Q: What does mBJ give for wolframite indium tantalate?
A: The computed excess of the least direct gap over the band gap in mBJ is 0.18 eV.

Task: estimate the mBJ result for terbium disulfide [P2_1/c, monoclinic] (remark: 4f levels left out).
Answer: computed excess of the least direct gap over the band gap in mBJ 0.72 eV